Simulation summary

According to GGA-PBE, PbSnSSe [R3m, no. 160] has a calculated bandgap energy of 0.1 eV.
According to GGA-PBEsol, an As substitutional on S in Pb<sub>2</sub>MgS<sub>2</sub>Se [P-3m1, no. 164] (under +3% of biaxial strain in the (0001) plane (on the ordered crystal's own axes), 12.5% As) has a unit-cell edge length a of 4.154 angstrom, a length of lattice vector c of 9.839 angstrom, an average distance from the dopant site to its 6 nearest neighbors of 2.876 angstrom and a lattice volume change on a per-atom basis of 0.191 %.
According to HSEsol, S substituting for N in CrN [I4/mmm] (1 in 16) has a net spin magnetic moment per cell of 0.116 Bohr magnetons and a largest local magnetic moment (spin contribution) of 2.416 Bohr magnetons.
According to r2SCAN+D3(BJ), a neutral vacant Ga site in zinc-blende gallium phosphide (32-atom cell) (remark: doubtful: the moment doesn't fit the electron count, so bands are partly filled on this k-mesh) has a net spin magnetic moment per cell of 1.89 Bohr magnetons and a largest local magnetic moment (spin contribution) of 0.161 Bohr magnetons.
According to PBE+D3(BJ), Bi<sub>2</sub>InSbSe<sub>6</sub> [Cm, no. 8] has a formation energy per atom of -0.4 eV/atom.
At the DFT-LDA level, the (100) surface of Li3PS4 [I-42m] (5.6 Å film) (remark: doubtful: it includes the strain energy of another functional's geometry) shows a surface energy γ of 0.6 J/m^2.
At the GFN1-xTB (tight binding) level, GaAl<sub>5</sub>As<sub>2</sub>P<sub>4</sub> [Pm, no. 6] shows a cell volume per atom of 22 Å³/atom.
At the HSE06@PBE level, HfZr<sub>5</sub>N<sub>6</sub>O<sub>3</sub> [Cm, no. 8] shows a calculated bandgap energy of 3.0 eV.
According to GGA-PBE, CdO [Fm-3m] (remark: doubtful) has a longitudinal wave velocity of the polycrystalline aggregate of 4.851 km s⁻¹, a speed of sound (shear waves, polycrystal) of 2.353 km s⁻¹ and a θ<sub>D</sub> from elastic constants of 329.1 K. When it is measured, the Debye temperature is 415 K (cubic).
According to r²SCAN, a N substitutional on O (site 2 of 10) in Ta<sub>3</sub>VO<sub>10</sub> [Pm, no. 6] (5% N) (remark: doubtful) has a largest local magnetic moment (spin contribution) of 0.610 Bohr magnetons.
At the PBEsol+D3(BJ) level, Mg<sub>2</sub>Zn<sub>2</sub>SnSiO<sub>8</sub> [Imm2, no. 44] shows a CBM effective mass of 0.28 m₀.
At the HSE06@PBE level, Ga<sub>3</sub>PAs<sub>2</sub> [P6<sub>3</sub>mc, no. 186] shows a calculated minimum direct energy gap of 1.524 eV.
According to r²SCAN, a sheet of TaSnSeS3 has a calculated bandgap energy of 0.0 eV.
According to SevenNet-0 (machine-learned potential), a neutral vacant Sn site in zeta′-Au<sub>5</sub>Sn (24-atom cell, Sn-rich) (remark: doubtful: it relaxed to a cell whose proportions differ from the given one's by over 8%) has a formation enthalpy of 0.6 eV.
At the rev-vdW-DF2 level, a (11-20) thin film of hafnium diboride (about 8 Å thick, with Sc for the outermost Hf) shows a DOS within ~0.2 eV of E<sub>F</sub> of 0.386 states/eV per atom.
At the r2SCAN+D3(BJ) level, a (100) thin film of InGaAlAs<sub>3</sub> (about 8 Å thick ({100} on the underlying tetragonal axes), with P for the outermost As) shows a valence band maximum below the vacuum level of 5.5 eV.
According to GGA-PBEsol, AlGa<sub>3</sub>PAs<sub>2</sub>Sb [Cm, no. 8] has a mass per unit volume of 4.775 g/cm3, a mean nearest-neighbor separation of 2.426 angstrom, a unit-cell edge length a of 13.41 angstrom, a b lattice parameter of 4.050 angstrom, a length of lattice vector c of 7.005 angstrom and an angle between the a and c axes of the conventional cell of 100.1 degrees.
At the DFT-LDA level, TiNiSi<sub>2</sub> [Pmmn, no. 59] shows a lowest Γ-point phonon frequency excluding acoustic modes (imaginary reported as negative) of 133.6 1/cm.
At the PBE+D3(BJ) level, an I substitutional on Te (site 8 of 8) in ordered W<sub>0.75</sub>Mo<sub>0.25</sub>Te<sub>2</sub> [Pm, no. 6] (1 in 16) shows an energy of substitution of -0.1 eV.
At the PW91 level, NbWS<sub>4</sub> [Pm, no. 6] (remark: doubtful: it includes the strain energy of another functional's geometry) shows a formation energy per atom of -0.9 eV/atom.
At the PBE0@PBE level, rock-salt aluminum nitride(110) (17.2 Å film) shows an electron affinity of 2.7 eV. Experimentally, AlN (P63mc) has an electron affinity of 1.9 eV.
At the GGA-PBE level, an Al substitutional on Si in silicon carbide [Imm2, no. 44] (under -3% of biaxial strain in the (110) plane, 1 in 16) shows a calculated largest eigenvalue gap in the neighborhood of the Fermi level of 0.794 eV and a calculated E<sub>LUMO</sub> − E<sub>HOMO</sub> of 0.000 eV. Measurements on undoped SiC (6H, P63mc) find a band gap of 3.0 eV (indirect).
According to PET-OMat-S (machine-learned potential), Co2PBr [P-6m2] has a bulk modulus B of 107 GPa.
According to GGA-PBEsol, AgAl<sub>5</sub>(100) [C2/m, no. 12] (7.1 Å film) has a WF of 4.1 eV.
According to AM05, wurtzite beryllium oxide(10-10) [P6<sub>3</sub>mc, no. 186] (7.0 Å film) (remark: doubtful: it includes the strain energy of another functional's geometry) has a surface energy γ of 2.0 J/m^2.
According to HSEsol, InAl<sub>2</sub>As<sub>3</sub>(010) [Imm2, no. 44] (12.4 Å film) has a calculated bandgap energy of 1.5 eV.
At the r²SCAN level, a P substitutional on N (next to 4 Hf and 2 Zr) in ordered Hf<sub>0.5</sub>Zr<sub>0.5</sub>N [P-1, no. 2] (1 in 16) (remark: doubtful: it includes the strain energy of another functional's geometry) shows an energy of substitution of 3.2 eV.
At the GGA-PBEsol level, Si<sub>5</sub>C(100) [I-4m2, no. 119] (5.3 Å film, hydrogen-capped) shows a calculated bandgap energy of 0.2 eV.
According to PET-OMAD-S+D3(BJ) (machine-learned potential), ordered Cd<sub>0.5</sub>Zn<sub>0.5</sub>Se(11-20) [R3m, no. 160] (8.1 Å film) has a surface energy γ of 0.6 J/m^2.
At the LAK level, SnGe4STe4 [Cm] shows a calculated largest eigenvalue gap in the neighborhood of the Fermi level of 0.759 eV and a calculated E<sub>LUMO</sub> − E<sub>HOMO</sub> of 0.759 eV.
At the r2SCAN+D3(BJ) level, a sheet of In2SeS [P3m1] (3 layers) (remark: doubtful) shows an electron affinity of 4.6 eV.
At the GGA-PBE level, In<sub>3</sub>Ga<sub>3</sub>TeSe<sub>5</sub> [Pm, no. 6] shows a cell volume per atom of 25 Å³/atom.